Computed values

Calculations on Hf3ZrIn2C2 [P3m1] with DFT (r2SCAN) yield an energy of formation of -0.85 eV/atom.
With HSE06+D3(BJ), we obtain for InGeS3 [C2/m] an energy of formation of -0.57 eV/atom.